Calculated properties

Within DFT (r2SCAN), Rh₂CuO₆ (Pnnm) is found to have a density of 6.65 g/cm³, an energy above competing phases of 61 meV/atom and a cohesive energy of 4.29 eV/atom.
Within DFT-PBE, pilsenite (Bi₄Te₃) (R3̄m) is found to have a density of 8.09 g/cm³, an energy above competing phases of -8 meV/atom, a cohesive energy of 2.66 eV/atom and a states at Fermi level of 0.026 per eV per atom. Experiment gives Bi4Te3 (R-3m) a density of 8.45 g/cm³ (pilsenite).
Na2Au2Si (Fdd2) was studied in DFT (r2SCAN), where its density equals 6.93 g/cm³, its energy above competing phases equals -41 meV/atom, its cohesive energy equals 3.09 eV/atom and its states at Fermi level equals 0.02 per eV per atom.
Within DFT (r2SCAN), LuAgF₄ (I4/mcm) is found to have a density of 7.14 g/cm³, an energy above competing phases of 16 meV/atom and a cohesive energy of 5.08 eV/atom.
CaIBr (C2/m) was studied in r2SCAN+rVV10, where its density equals 3.41 g/cm³ and its cohesive energy equals 3.77 eV/atom.
Within DFT (r2SCAN), Fe₄Ta₇Si₂C₇ (I4mm) is found to have a density of 11.93 g/cm³, an energy above competing phases of 63 meV/atom, a cohesive energy of 7.34 eV/atom and a states at Fermi level of 0.35 per eV per atom.
Within DFT (r2SCAN), ZnBa₂N₂ (I4/mmm) is found to have a density of 5.43 g/cm³, an energy above competing phases of -71 meV/atom and a cohesive energy of 3.64 eV/atom.
VInF₃ (R3̄) was studied in r2SCAN+U, where its density equals 4.20 g/cm³ and its energy above competing phases equals 37 meV/atom.
Within DFT (r2SCAN), Tm2Ir3Cu (R-3m) is found to have a density of 16.02 g/cm³, an energy above competing phases of 20 meV/atom and a states at Fermi level of 0.71 per eV per atom.
Within DFT (r2SCAN), PdP₂ (C2/c) is found to have a density of 5.52 g/cm³, an energy above competing phases of -166 meV/atom and a cohesive energy of 4.12 eV/atom. In experiments on PdP2 (C2/c), the density is 5.631 g/cm³ (monoclinic, single crystal, X-ray density, single-crystal X-ray diffraction).
Within DFT (r2SCAN), BeRe₄Nb₂C (Amm2) (no spin) is found to have a density of 14.97 g/cm³, a cohesive energy of 6.94 eV/atom and a states at Fermi level of 0.35 per eV per atom.
CrAgLi₄Cl₈ (Cmmm) was studied in r2SCAN+U, where its density equals 2.82 g/cm³ and its energy above competing phases equals 15 meV/atom.
KSnO2F (P4/mmm) was studied in DFT (r2SCAN), where its density equals 5.04 g/cm³, its energy above competing phases equals 173 meV/atom and its cohesive energy equals 4.25 eV/atom.
Within DFT (r2SCAN), CuVO3 (R3c) is found to have a density of 5.45 g/cm³, an energy above competing phases of 62 meV/atom and a cohesive energy of 5.27 eV/atom.
MnTlSe₂ (P3̄m1) was studied in DFT (r2SCAN), where its density equals 7.18 g/cm³, its cohesive energy equals 3.25 eV/atom and its states at Fermi level equals 0.31 per eV per atom.
stannite ZnCu₂GeS₄ (I4̄2m) was studied in r2SCAN+rVV10, where its density equals 4.46 g/cm³, its energy above competing phases equals -2 meV/atom and its cohesive energy equals 3.85 eV/atom. Experiment gives it a density of 4.354 g/cm³ (stannite, 300 K, X-ray).